Simulation summary

## Cd3STe2 (Imm2), neutral vacant Te site, 30-atom cell, μi = μi(pure element)
DFT-PBEsol results
formation energy: 2.35 eV

## C2Ca2Ni (P-3m1), neutral vacant Ni site, 30-atom cell, μi = μi(pure element)
hybrid DFT (HSE06) results
remark: doubtful: it includes the strain energy of another functional's geometry
formation energy: 1.91 eV

## Ag3Au3In2 (P3m1), neutral Ag-on-In antisite (next to 3 Ag and 6 In), 32-atom cell, μi = μi(pure element)
PET-MAD-S 1.6 (machine-learned potential) results
formation energy: -0.35 eV

## AlCa2Cu4Zn3 (P-4m2), neutral Al-on-Cu antisite (site 3 of 3), 30-atom cell, μi = μi(pure element)
hybrid DFT (HSE06) results
remark: doubtful: it includes the strain energy of another functional's geometry
formation energy: 0.19 eV

## InPt6W (P4/mmm), neutral vacant Pt site (next to 4 In and 8 Pt), 32-atom cell, μi = μi(pure element)
hybrid DFT (HSE06) results
remark: doubtful: it includes the strain energy of another functional's geometry
formation energy: 0.98 eV

## YZnZr (Cmcm), neutral native Zr interstitial, 36-atom cell, μi = μi(pure element)
SOGGA results
remark: doubtful: it includes the strain energy of another functional's geometry
formation energy: 2.17 eV

## Cd7ZnS6Se2 (P3m1), neutral Se vacancy (next to 4 Cd), 48-atom cell, from the pure elements
PBEsol+D3(BJ) results
remark: doubtful: it includes the strain energy of another functional's geometry
formation energy: 3.00 eV

## Ru (R-3m), neutral interstitial H, 36-atom cell, μi = μi(pure element)
DFT-PBEsol results
formation energy: 0.11 eV

## K3AuSe2 (R-3c), neutral Se interstitial, 24-atom cell, from the pure elements
DFT-PBEsol results
formation energy: 0.51 eV

## ordered Ge0.5Si0.5C (R3m), neutral vacant Si site, 28-atom cell, μi = μi(pure element)
PBEsol+D3 results
formation energy: 3.95 eV

## Ga2NP (Cm), neutral interstitial Li, 24-atom cell, μi = μi(pure element)
DFT (r2SCAN) results
formation energy: 0.53 eV

## Ga4Ni3Y2Zn (P-4m2), neutral Ni-on-Y antisite, 30-atom cell, μi = μi(pure element)
DFT-PBEsol results
formation energy: 3.85 eV

## AlMg3Pt2Y3 (P31m), neutral vacant Pt site, 54-atom cell, μi = μi(pure element)
hybrid DFT (HSE06) results
remark: doubtful: it includes the strain energy of another functional's geometry
formation energy: 3.03 eV

## Al2NiPt (I-4m2), neutral vacant Pt site, 36-atom cell, μi = μi(pure element)
DFT (LDA) results
remark: doubtful: it includes the strain energy of another functional's geometry
formation energy: 2.65 eV

## InPd2SiSr (P4/nmm), neutral vacant Sr site, 30-atom cell, μi = μi(pure element)
hybrid DFT (HSE06) results
remark: doubtful: it includes the strain energy of another functional's geometry
formation energy: 3.26 eV

## LiO6RuSr2 (Fm-3m), neutral vacant Ru site, 40-atom cell, μi = μi(pure element)
DFT (r2SCAN) results
formation energy: 13.66 eV

## Mg6NiO8 (Fm-3m), neutral Ni-on-Mg antisite, 30-atom cell, μi = μi(pure element)
r2SCAN+rVV10 results
formation energy: 3.64 eV

## Fr2Se3 (Cc), neutral vacant Fr site (7-fold site), supercell of 30 atoms, under selenium-rich conditions
DFT-PBEsol results
formation energy: 0.69 eV

## FeCr2O4 (Cmcm), neutral Cr-on-Fe antisite, 42-atom cell, from the pure elements
OFR2 results
remark: doubtful: it includes the strain energy of another functional's geometry
formation energy: -0.79 eV

## Al2As3Ga4P3 (Pm), neutral Ga-on-As antisite (site 2 of 3), 24-atom cell, μi = μi(pure element)
DFT-PBEsol results
remark: doubtful
formation energy: 1.69 eV

## S3Se2TeZn6 (P3m1), neutral vacant Zn site (site 6 of 6), 36-atom cell, μi = μi(pure element)
DFT (r2SCAN) results
formation energy: 3.82 eV

## B4Mo2Ti3W (Amm2), neutral vacant B site (site 1 of 3), 30-atom cell, μi = μi(pure element)
DFT-PBEsol results
formation energy: 2.89 eV

## Be2Cd2S7Zn3 (Cm), neutral vacant Be site (site 1 of 2), 42-atom cell, μi = μi(pure element)
DFT (LDA) results
remark: doubtful: it includes the strain energy of another functional's geometry
formation energy: 4.38 eV

## CuMn2Se4 (Fd-3m), neutral Se-on-Cu antisite, 28-atom cell, μi = μi(pure element)
DFT (r2SCAN) results
formation energy: 1.94 eV